{"formula": "amorphous oxide with a metal composition of In:Ga:Zn = 1:2:1", "case": "Zn atom (neighbours O at 1.90, 1.93 and 1.94 Å; H at 1.62 Å; nearest metal Zn at 3.05 Å; 1.62 Å from the defect) at an O vacancy holding two H (charge 0; as two H on metals; the missing O was bonded to 2 In, 1 Ga and 1 Zn; nearest metals Zn at 2.1 Å, In at 2.2 Å, Ga at 2.3 Å, In at 2.4 Å and In at 3.3 Å)", "xc": "HSE06 ΔSCF on r2SCAN geometries", "remark": "not checked against measurements; a learned potential made the glass", "Zn 2p XPS binding energy shift vs. the mean over Zn atoms in the defect-free film [eV]": -0.36}
{"formula": "amorphous ternary oxide containing gallium and zinc in a mole ratio of 1 to 5", "case": "Zn atom (with a share of the trapped electrons; neighbours O at 1.97, 2.02 and 2.02 Å; nearest metal Zn at 2.32 Å; 2.17 Å from the defect) at an O vacancy holding one H (charge -1; as H on metal; the missing O was bonded to 5 Zn; nearest metals Zn at 2.0 Å, Zn at 2.0 Å, Zn at 2.2 Å, Zn at 2.4 Å and Zn at 2.5 Å)", "xc": "LAK ΔSCF on r2SCAN geometries", "remark": "not checked against measurements; a learned potential made the glass; it may ionize in a larger cell; metals trap two of the electrons, and in HSE06 such forms are almost never as stable as charge +1; without the cell's charged background, about 0.2 eV higher per unit of positive charge", "Zn 2p XPS binding energy shift vs. the mean over Zn atoms in the defect-free film [eV]": -0.72}
{"formula": "amorphous ternary oxide containing indium and zinc in a mole ratio of 2 to 1", "case": "Zn atom (with a share of the trapped electrons; neighbours O at 1.96, 1.98 and 2.07 Å; nearest metal In at 2.62 Å; 3.88 Å from the defect) at interstitial H (charge -1; as a hydroxyl; nearest metals Zn at 2.5 Å, In at 2.6 Å, In at 2.6 Å, Zn at 2.7 Å and In at 2.9 Å)", "xc": "HSE06 ΔSCF on r2SCAN geometries", "remark": "not checked against measurements; a learned potential made the glass; it may ionize in a larger cell; metals trap two of the electrons, and in HSE06 such forms are almost never as stable as charge +1; includes a lasting rearrangement of the glass; without the cell's charged background, about 0.2 eV higher per unit of positive charge", "Zn 2p XPS binding energy shift vs. the mean over Zn atoms in the defect-free film [eV]": -0.24}